{"compound": "C22H20N6NiS4", "space_group": "P-1", "method": "r2SCAN+rVV10", "occupation n_1s per H atom": 0.6, "barycentre of the filled part of the H 1s band referenced to the valence band edge Ev [eV]": -6.91, "occupation n_3p per S atom": 4.3, "barycentre of the filled part of the S 3p band referenced to the valence band edge Ev [eV]": -3.54}
{"compound": "Mg5Pd4Zn", "space_group": "P4/mmm", "method": "r2SCAN", "occupation n_4d per Pd atom": 9.7, "palladium 4d band centre (filled states only, Fermi level at zero) [eV]": -3.24, "occupation n_3d per Zn atom": 10, "zinc 3d band centre (filled states only, Fermi level at zero) [eV]": -7.61}
{"compound": "Cs3HgF6", "space_group": "P2_1/c", "method": "r2SCAN", "occupation n_5p per Cs atom": 5.9, "barycentre of the filled part of the Cs 5p band referenced to the valence band edge Ev [eV]": -5.90, "occupation n_5d per Hg atom": 9.5, "barycentre of the filled part of the Hg 5d band referenced to the valence band edge Ev [eV]": -5.11, "occupation n_2p per F atom": 5.7, "barycentre of the filled part of the F 2p band referenced to the valence band edge Ev [eV]": -2.14}
{"compound": "Y5IrPd2", "space_group": "Pbam", "method": "r2SCAN", "occupation n_4d per Y atom": 2.0, "yttrium 4d band centre (filled states only, Fermi level at zero) [eV]": -2.17, "occupation n_5d per Ir atom": 8.1, "iridium 5d band centre (filled states only, Fermi level at zero) [eV]": -3.11, "occupation n_4d per Pd atom": 9.3, "palladium 4d band centre (filled states only, Fermi level at zero) [eV]": -3.43}